Simulation summary

Formula & Symmetry & Method & Result \\
\hline
Ba-Mg-Al compound BaMg$_6$Al$_2$ & P4/mmm, no. 123 & r2SCAN & electron occupation of the 5p subshell per barium atom 6.0; E$_F$-referenced center of mass of the occupied Ba 5p partial DOS -13.56 eV; electron occupation of the 3p subshell per aluminum atom 3.3; E$_F$-referenced center of mass of the occupied Al 3p partial DOS -1.80 eV \\
Ba$_4$N$_2$ICl & R-3m, no. 166 & r²SCAN+rVV10 & electron occupation of the 3p subshell per chlorine atom 5.7; centre of gravity of the occupied Cl 3p states with respect to the top of the valence band -4.83 eV \\
KH$_3$FPO$_4$ & P2$_1$/c, no. 14 & r2SCAN & electron occupation of the 3p subshell per potassium atom 6.0; centre of gravity of the occupied K 3p states with respect to the top of the valence band -10.24 eV; electron occupation of the 1s subshell per hydrogen atom 0.3; centre of gravity of the occupied H 1s states with respect to the top of the valence band -6.88 eV; electron occupation of the 3p subshell per phosphorus atom 1.1; centre of gravity of the occupied P 3p states with respect to the top of the valence band -4.89 eV \\
C$_{11}$H$_{14}$N$_2$O$_7$S & P2$_1$, no. 4 & r²SCAN+rVV10 & electron occupation of the 2p subshell per nitrogen atom 3.6; centre of gravity of the occupied N 2p states with respect to the top of the valence band -5.87 eV; electron occupation of the 3p subshell per sulfur atom 1.7; centre of gravity of the occupied S 3p states with respect to the top of the valence band -6.80 eV \\
C$_{17}$H$_{15}$ClO$_2$ & P2$_1$, no. 4 & r²SCAN+rVV10 & electron occupation of the 3p subshell per chlorine atom 5.1; centre of gravity of the occupied Cl 3p states with respect to the top of the valence band -3.66 eV \\
BiPbO$_2$Cl & Cmcm, no. 63 & r2SCAN & electron occupation of the 6p subshell per bismuth atom 1.4; centre of gravity of the occupied Bi 6p states with respect to the top of the valence band -3.23 eV; electron occupation of the 2p subshell per oxygen atom 4.9; centre of gravity of the occupied O 2p states with respect to the top of the valence band -2.45 eV; electron occupation of the 3p subshell per chlorine atom 5.6; centre of gravity of the occupied Cl 3p states with respect to the top of the valence band -1.80 eV \\
La3Mg4Pt4 & Immm & r2SCAN & electron occupation of the 5d subshell per lanthanum atom 2.3; E$_F$-referenced center of mass of the occupied La 5d partial DOS -2.61 eV; electron occupation of the 4f subshell per lanthanum atom 0.2; E$_F$-referenced center of mass of the occupied La 4f partial DOS -2.18 eV; electron occupation of the 5d subshell per platinum atom 9.2; E$_F$-referenced center of mass of the occupied Pt 5d partial DOS -3.34 eV \\
ZrVCl6 & P-31c & r²SCAN+U+rVV10 & electron occupation of the 4d subshell per zirconium atom 2.4; electron occupation of the 3d subshell per vanadium atom 3.6; centre of gravity of the occupied V 3d states with respect to the top of the valence band -0.91 eV; electron occupation of the 3p subshell per chlorine atom 5.4; centre of gravity of the occupied Cl 3p states with respect to the top of the valence band -3.57 eV \\